According to r2SCAN+U, KCoO₂ in P4/nmm, no. 129 has a mean Bader basin volume V_Bader of K of 18.6 Å3, a mean Bader basin volume V_Bader of Co of 9.0 Å3 and a mean Bader basin volume V_Bader of O of 14.8 Å3. According to r2SCAN+U, Ce₃PuO₈ in Cmmm, no. 65 has a mean Bader basin volume V_Bader of Ce of 14.9 Å3, a mean Bader basin volume V_Bader of Pu of 15.3 Å3 and a mean Bader basin volume V_Bader of O of 12.5 Å3. According to r2SCAN, ScFe4P12 in Im-3 has a mean Bader basin volume V_Bader of Sc of 11.0 Å3, a mean Bader basin volume V_Bader of Fe of 10.0 Å3 and a mean Bader basin volume V_Bader of P of 14.9 Å3. At the r2SCAN level, Mg8PtZn2 in C2/m shows a mean Bader basin volume V_Bader of Mg of 8.0 Å3, a mean Bader basin volume V_Bader of Pt of 55.8 Å3 and a mean Bader basin volume V_Bader of Zn of 46.4 Å3. At the r2SCAN+rVV10 level, C₁₃H₁₄BN₃O in P1, no. 1 shows a mean Bader basin volume V_Bader of C of 10.5 Å3, a mean Bader basin volume V_Bader of H of 6.4 Å3, a mean Bader basin volume V_Bader of B of 1.6 Å3, a mean Bader basin volume V_Bader of O of 15.3 Å3 and a mean Bader basin volume V_Bader of N of 19.0 Å3. At the r2SCAN level, MnGeOTe in P2₁/m, no. 11 shows a mean Bader basin volume V_Bader of Mn of 13.2 Å3, a mean Bader basin volume V_Bader of Ge of 15.8 Å3, a mean Bader basin volume V_Bader of O of 13.8 Å3 and a mean Bader basin volume V_Bader of Te of 33.9 Å3. At the r2SCAN+rVV10 level, Cs₃SrIn₃I₈ in R-3m, no. 166 shows a mean Bader basin volume V_Bader of Cs of 41.1 Å3, a mean Bader basin volume V_Bader of Sr of 20.7 Å3, a mean Bader basin volume V_Bader of In of 33.5 Å3 and a mean Bader basin volume V_Bader of I of 56.4 Å3. At the r2SCAN level, Ho₂Cr₂C₃ in C2/m, no. 12 shows a mean Bader basin volume V_Bader of Ho of 15.2 Å3, a mean Bader basin volume V_Bader of Cr of 10.7 Å3 and a mean Bader basin volume V_Bader of C of 13.6 Å3. According to r2SCAN, Ta₂W in I4/mmm, no. 139 has a mean Bader basin volume V_Bader of Ta of 16.2 Å3 and a mean Bader basin volume V_Bader of W of 19.2 Å3. According to r2SCAN+rVV10, C11H10AgN3O3 in P2/c has a mean Bader basin volume V_Bader of Ag of 20.7 Å3, a mean Bader basin volume V_Bader of C of 9.7 Å3, a mean Bader basin volume V_Bader of O of 16.1 Å3, a mean Bader basin volume V_Bader of N of 11.0 Å3 and a mean Bader basin volume V_Bader of H of 5.8 Å3. At the r2SCAN level, CaRu₂CP in Cmcm, no. 63 shows a mean Bader basin volume V_Bader of Ca of 12.0 Å3, a mean Bader basin volume V_Bader of Ru of 16.2 Å3, a mean Bader basin volume V_Bader of C of 12.7 Å3 and a mean Bader basin volume V_Bader of P of 16.2 Å3. According to r2SCAN, Mn₃VS₆ in R3, no. 146 has a mean Bader basin volume V_Bader of Mn of 10.1 Å3, a mean Bader basin volume V_Bader of V of 9.8 Å3 and a mean Bader basin volume V_Bader of S of 23.0 Å3. According to r2SCAN, YGaO3 in C2/c has a mean Bader basin volume V_Bader of Y of 12.5 Å3, a mean Bader basin volume V_Bader of Ga of 9.0 Å3 and a mean Bader basin volume V_Bader of O of 15.0 Å3. According to r2SCAN, LaFe2SiN in Cmcm has a mean Bader basin volume V_Bader of La of 18.8 Å3, a mean Bader basin volume V_Bader of Fe of 12.6 Å3, a mean Bader basin volume V_Bader of Si of 18.0 Å3 and a mean Bader basin volume V_Bader of N of 12.8 Å3. At the r2SCAN+rVV10 level, NaPtBr₅ in C2/c, no. 15 shows a mean Bader basin volume V_Bader of Na of 10.7 Å3, a mean Bader basin volume V_Bader of Pt of 16.4 Å3 and a mean Bader basin volume V_Bader of Br of 33.3 Å3. At the r2SCAN level, Y₃O in R-3c, no. 167 shows a mean Bader basin volume V_Bader of Y of 26.5 Å3 and a mean Bader basin volume V_Bader of O of 13.8 Å3. According to r2SCAN, Sc₂Rh₂In₃ in C2/m, no. 12 has a mean Bader basin volume V_Bader of Sc of 12.1 Å3, a mean Bader basin volume V_Bader of Rh of 24.1 Å3 and a mean Bader basin volume V_Bader of In of 22.1 Å3. According to r2SCAN, NiPd₂Zn₅ in I4/mmm, no. 139 has a mean Bader basin volume V_Bader of Ni of 13.2 Å3, a mean Bader basin volume V_Bader of Pd of 16.7 Å3 and a mean Bader basin volume V_Bader of Zn of 12.0 Å3. According to r2SCAN, Rh₂VAl in P4/mmm, no. 123 has a mean Bader basin volume V_Bader of Rh of 19.4 Å3, a mean Bader basin volume V_Bader of V of 9.9 Å3 and a mean Bader basin volume V_Bader of Al of 5.0 Å3. According to r2SCAN, La₂Rh₄GeAs₃ in P-4m2, no. 115 has a mean Bader basin volume V_Bader of La of 20.7 Å3, a mean Bader basin volume V_Bader of Rh of 18.6 Å3, a mean Bader basin volume V_Bader of Ge of 15.6 Å3 and a mean Bader basin volume V_Bader of As of 18.1 Å3. According to r2SCAN, half-Heusler UNiSn has a mean Bader basin volume V_Bader of U of 22.5 Å3, a mean Bader basin volume V_Bader of Ni of 16.8 Å3 and a mean Bader basin volume V_Bader of Sn of 26.3 Å3. According to r2SCAN+rVV10, SrBi₂O₄ in R-3m, no. 166 has a mean Bader basin volume V_Bader of Sr of 16.8 Å3, a mean Bader basin volume V_Bader of Bi of 24.9 Å3 and a mean Bader basin volume V_Bader of O of 16.8 Å3. At the r2SCAN level, Sr₂Ru₂O₇ in Fd-3m, no. 227 shows a mean Bader basin volume V_Bader of Sr of 15.6 Å3, a mean Bader basin volume V_Bader of Ru of 10.2 Å3 and a mean Bader basin volume V_Bader of O of 13.0 Å3. According to r2SCAN, CoGeOSe in Pca21 has a mean Bader basin volume V_Bader of Co of 12.8 Å3, a mean Bader basin volume V_Bader of Ge of 20.1 Å3, a mean Bader basin volume V_Bader of O of 14.3 Å3 and a mean Bader basin volume V_Bader of Se of 27.6 Å3.